gaseous BMe2(NMe2) (name: (dimethylamino)dimethylborane) was studied in G0W0@ωB97X-D3(BJ)//ωB97X-D3(BJ), where its binding energy of occupied level 7 counted down from the HOMO, degenerate levels counted once equals 14.0 eV, its binding energy of occupied level 8 counted down from the HOMO, degenerate levels counted once equals 14.0 eV, its binding energy of occupied level 9 counted down from the HOMO, degenerate levels counted once equals 14.8 eV, its binding energy of occupied level 10 counted down from the HOMO, degenerate levels counted once equals 15.5 eV, its binding energy of occupied level 11 counted down from the HOMO, degenerate levels counted once equals 15.8 eV and its binding energy of occupied level 12 counted down from the HOMO, degenerate levels counted once equals 17.0 eV. gaseous BH2Et (name: ethylborane) was studied in G0W0@ωB97X-D3(BJ)//ωB97X-D3(BJ), where its binding energy of occupied level 7 counted down from the HOMO, degenerate levels counted once equals 17.0 eV. gaseous Hf(OiPr)3 (name: triisopropoxohafnium) was studied in G0W0@ωB97X-D3(BJ)//ωB97X-D3(BJ) (remark: not checked against measurements), where its binding energy of occupied level 7 counted down from the HOMO, degenerate levels counted once equals 13.6 eV, its binding energy of occupied level 8 counted down from the HOMO, degenerate levels counted once equals 13.7 eV, its binding energy of occupied level 9 counted down from the HOMO, degenerate levels counted once equals 14.7 eV, its binding energy of occupied level 10 counted down from the HOMO, degenerate levels counted once equals 15.3 eV, its binding energy of occupied level 11 counted down from the HOMO, degenerate levels counted once equals 16.2 eV and its binding energy of occupied level 12 counted down from the HOMO, degenerate levels counted once equals 19.1 eV. Within G0W0@ωB97X-D3(BJ)//ωB97X-D3(BJ), gaseous NiCl2(OH2) (name: aquadichloronickel) (remark: not checked against measurements) is found to have a binding energy of occupied level 7 counted down from the HOMO, degenerate levels counted once of 11.5 eV, a binding energy of occupied level 8 counted down from the HOMO, degenerate levels counted once of 11.8 eV, a binding energy of occupied level 9 counted down from the HOMO, degenerate levels counted once of 12.0 eV, a binding energy of occupied level 10 counted down from the HOMO, degenerate levels counted once of 12.1 eV, a binding energy of occupied level 11 counted down from the HOMO, degenerate levels counted once of 12.2 eV and a binding energy of occupied level 12 counted down from the HOMO, degenerate levels counted once of 12.4 eV. Within G0W0@ωB97X-D3(BJ)//ωB97X-D3(BJ), gaseous PtBr2 (name: platinum dibromide) (remark: not checked against measurements) is found to have a binding energy of occupied level 7 counted down from the HOMO, degenerate levels counted once of 11.8 eV, a binding energy of occupied level 8 counted down from the HOMO, degenerate levels counted once of 12.1 eV, a binding energy of occupied level 9 counted down from the HOMO, degenerate levels counted once of 12.1 eV, a binding energy of occupied level 10 counted down from the HOMO, degenerate levels counted once of 13.8 eV, a binding energy of occupied level 11 counted down from the HOMO, degenerate levels counted once of 14.8 eV and a binding energy of occupied level 12 counted down from the HOMO, degenerate levels counted once of 15.2 eV. gaseous Se(NH2)(OiPr) (name: amido(isopropoxo)selenium) was studied in G0W0@ωB97X-D3(BJ)//ωB97X-D3(BJ), where its binding energy of occupied level 7 counted down from the HOMO, degenerate levels counted once equals 13.5 eV, its binding energy of occupied level 8 counted down from the HOMO, degenerate levels counted once equals 13.9 eV, its binding energy of occupied level 9 counted down from the HOMO, degenerate levels counted once equals 14.1 eV, its binding energy of occupied level 10 counted down from the HOMO, degenerate levels counted once equals 15.2 eV, its binding energy of occupied level 11 counted down from the HOMO, degenerate levels counted once equals 15.6 eV and its binding energy of occupied level 12 counted down from the HOMO, degenerate levels counted once equals 16.6 eV. gaseous CH2=C=O (name: ketene) was studied in G0W0@ωB97X-D3(BJ)//ωB97X-D3(BJ) (remark: not checked against measurements), where its binding energy of occupied level 7 counted down from the HOMO, degenerate levels counted once equals 25.1 eV and its binding energy of occupied level 8 counted down from the HOMO, degenerate levels counted once equals 34.6 eV. Within G0W0@ωB97X-D3(BJ)//ωB97X-D3(BJ), gaseous EtSH (name: ethanethiol) is found to have a binding energy of occupied level 7 counted down from the HOMO, degenerate levels counted once of 16.3 eV. gaseous Si(iBu)Cl2 (name: dichloro(isobutyl)silicon) was studied in G0W0@ωB97X-D3(BJ)//ωB97X-D3(BJ) (remark: not checked against measurements), where its binding energy of occupied level 7 counted down from the HOMO, degenerate levels counted once equals 12.7 eV, its binding energy of occupied level 8 counted down from the HOMO, degenerate levels counted once equals 12.7 eV, its binding energy of occupied level 9 counted down from the HOMO, degenerate levels counted once equals 13.1 eV, its binding energy of occupied level 10 counted down from the HOMO, degenerate levels counted once equals 13.3 eV, its binding energy of occupied level 11 counted down from the HOMO, degenerate levels counted once equals 13.8 eV and its binding energy of occupied level 12 counted down from the HOMO, degenerate levels counted once equals 14.1 eV. gaseous NbF3Cl2 (name: dichlorotrifluoroniobium) was studied in G0W0@ωB97X-D3(BJ)//ωB97X-D3(BJ) (remark: not checked against measurements), where its binding energy of occupied level 7 counted down from the HOMO, degenerate levels counted once equals 15.1 eV, its binding energy of occupied level 8 counted down from the HOMO, degenerate levels counted once equals 15.4 eV, its binding energy of occupied level 9 counted down from the HOMO, degenerate levels counted once equals 16.5 eV, its binding energy of occupied level 10 counted down from the HOMO, degenerate levels counted once equals 16.9 eV, its binding energy of occupied level 11 counted down from the HOMO, degenerate levels counted once equals 17.2 eV and its binding energy of occupied level 12 counted down from the HOMO, degenerate levels counted once equals 17.7 eV. Within G0W0@ωB97X-D3(BJ)//ωB97X-D3(BJ), gaseous BHF (name: fluorohydridoboron) (remark: not checked against measurements) is found to have a binding energy of occupied level 7 counted down from the HOMO, degenerate levels counted once of 20.1 eV and a binding energy of occupied level 8 counted down from the HOMO, degenerate levels counted once of 38.8 eV. gaseous MnH(CO)3 (name: tricarbonylhydridomanganese) was studied in G0W0@ωB97X-D3(BJ)//ωB97X-D3(BJ) (remark: not checked against measurements; a ground state's spin is unsure), where its binding energy of occupied level 7 counted down from the HOMO, degenerate levels counted once equals 10.3 eV, its binding energy of occupied level 8 counted down from the HOMO, degenerate levels counted once equals 14.3 eV, its binding energy of occupied level 9 counted down from the HOMO, degenerate levels counted once equals 15.1 eV, its binding energy of occupied level 10 counted down from the HOMO, degenerate levels counted once equals 15.8 eV, its binding energy of occupied level 11 counted down from the HOMO, degenerate levels counted once equals 16.6 eV and its binding energy of occupied level 12 counted down from the HOMO, degenerate levels counted once equals 16.8 eV.